We ran HSE06 ΔSCF on r2SCAN+rVV10 geometries on an N atom (in C6H18N3Sn; bonded to 2 C and Sn) of reacted Sn(NMe2)4 (split into C6H18N3Sn (on In) and C2H6N (on P)) on InP(110) (clean surface) (at a coverage of 0.68/nm²) (remark: not checked against measurements; other products may be lower) and found that its core-level N 1s binding-energy shift (relative to N bonded to 2 C and Sn in gaseous Sn(NMe2)4) is -1.26 eV.

We ran r2SCAN+rVV10 on P21/c-phase HfO2 with 6.25% of cation sites Y, 6.25% of cation sites Gd and 3.12% of O sites vacant to compensate charge (stress-free, Hf28Y2Gd2O62 SQS supercell, one configuration) (remark: not checked against measurements) and found that its energy relative to the polar Pca21 phase is -19.2 meV per formula unit.

We ran HSE06+D3(BJ) on a Se vacancy with added Cl near the interface of amorphous HfO2 on monolayer WSe2 (d = 1.6 Å from interface 1 into ML WSe2) (remark: one site in one model; one charge is only metastable; its depth differs with its charge; this method missed its lab check) and found that its transition level above valence band of monolayer WSe2 (-2/-3) is 1.77 eV.

We ran ωB97M-V//ωB97X-D3(BJ) on the formation of Pt(N(CH3)2)F5 and SiH3F from PtF6 and SiH3N(CH3)2 by gas-phase ligand exchange and found that its Eckart tunneling factor at the highest transition state (100 °C, triplet path) is 1, its Eckart tunneling factor at the highest transition state (200 °C, triplet path) is 1, its Eckart tunneling factor at the highest transition state (300 °C, triplet path) is 1 and its Eckart tunneling factor at the highest transition state (400 °C, triplet path) is 1.

We ran r2SCAN+rVV10 on the reaction O2 → O* + O* (dissociative adsorption) on adsorbate-free Al(111) (in-plane supercell area 1.10 nm²) (remark: this method missed its lab check on barriers; no saddle was found) and found that its activation barrier (from the start of the path) is 0.00 eV.

When interstitial Cl near the interface of HfO2/SiO2 on Si(001) (model 2) (1.7 Å into the amorphous SiO2 from interface 4, the lower (001) face of Si against SiO2, bonded to 1 Si at charge +1, bonded to 1 Hf + 1 Si at charge -1) is calculated with DFT-r2SCAN (remark: one site in one model; its rebonding leaves an atom further out short of a bond; not converged with the cell's size; the same calculation in HSE06 missed its lab check), the transition level above valence band of Si (+1/0) is 0.09 eV.

When barium replacing aluminum in zinc blende aluminum phosphide is calculated with DFT-HSE06 (remark: not checked against measurements), the zero phonon line (hole capture at charge -1) is 1.29 eV, the relaxation energy (hole capture at charge -1) is 0.31 eV, the mean phonon energy (hole capture at charge -1) is 33 meV, the lower bound on the Huang Rhys factor (hole capture at charge -1) is 9.2, the classical barrier to nonradiative capture (hole capture at charge -1) is 0.79 eV and the emission peak if radiative (hole capture at charge -1) is 0.99 eV.

We ran rev-vdW-DF2 on SiH2I2* dissociation to SiHI2* + H* on the (10-12) face of Si-terminated TaSi2 carrying 7.9 CH3O per nm² (slab cell with a surface area of 1.53 nm²) (remark: the layer has a lower arrangement that the search missed; the surface itself rearranges; counts from the reactant's rearranged layer; the top may be too high, as its layer is in a higher form than the reactant's; the search may have missed a lower arrangement of the layer; may include a further rebuilding of the surface) and found that its Si-H distance in the transition state (breaking bond) is 2.04 Å, its magnitude of the transition state's imaginary frequency (rigid slab) is 103 cm-1, its net Bader charge on the adsorbate in the transition state is -0.97 e and its zero-point correction to the forward barrier is -0.10 eV.